Calculated properties

BaNaP (P6̄2m)
functional: HSE06@PBE
calculated smallest direct gap: 1.560 eV

Ga3AlO6 (R3), neutral Ga vacancy (site 3 of 3), 40-atom cell
functional: GGA-PBEsol
mean outward shift of the defect site's first shell of neighbours: 0.142 Å
largest shift of a host atom: 0.286 Å

AsCCsY₂ (P4mm), substitutional calcium impurity at the yttrium site, +1% biaxial strain in the (001) plane (indexed on the ordered cell), 8.33% Ca doping
functional: GGA-PBE
remark: doubtful
net spin moment of the cell: 0.327 μB
largest spin moment on one atom: 0.022 μB

CrCuS₂(112̄0) surface (R3m), 6.9 Å slab
functional: GGA-PBEsol
remark: doubtful: differences from other cells or methods may come from unequal k-meshes, smearings or other settings
largest spin moment on one atom: 2.598 μB

CaSi₂, (112̄0) thin film, about 8 Å thick, with barium in place of the outermost calcium
functional: r²SCAN
density of states within about 0.2 eV of the Fermi level: 0.311 states/eV per atom

C₄Si₃Sn (P4̄3m), substitutional bismuth impurity at the tin site, site fraction 1/8
functional: r2SCAN+D3(BJ)
remark: doubtful
substitution energy: 3.16 eV

TiTa3C3 (R3m), (11-20) surface, 7.7 Å film
functional: r2SCAN+SOC
work function: 3.83 eV

Ge₄Pd₃Pt₅Si₄ (Cm)
functional: WC
remark: doubtful: it includes the strain energy of another functional's geometry
formation energy: -0.59 eV/atom

GeO₄Si (C222₁)
functional: DFT-LDA
remark: doubtful: it includes the strain energy of another functional's geometry
formation energy: -2.36 eV/atom

cinnabar-type HgSe(101̄0) surface (P3₁21), 6.2 Å slab
functional: GGA-PBEsol
surface energy: 0.34 J/m2

AlIn5N6 (P31m)
functional: MACE-MPA-0+D3(BJ) (machine-learned potential)
volume: 14.7 Å³/atom

O₈ScTa₂Y (P2), neutral tantalum vacancy (site 2 of 2), supercell of 24 atoms
functional: DFT-LDA
mean outward shift of the defect site's first shell of neighbours: 0.322 Å
largest shift of a host atom: 0.547 Å